First-principles data

r²SCAN predicts that an O atom (bonded to 2 In and 1 Zn; to 2 In and 2 Zn without the defect; 3.44 Å from the defect) at interstitial H (charge -1; as H on metal; nearest metals Ga at 1.6 Å, Zn at 1.8 Å, Zn at 2.9 Å, Zn at 3.2 Å and Zn at 3.3 Å) in InGaZnO4 in the amorphous phase (remark: such values missed their lab check; a learned potential made the glass; the structure isn't a minimum in HSE06; usually not the lowest form at this charge) has a ¹⁷O C_Q of 3.21 MHz and an EFG asymmetry parameter η of 0.47.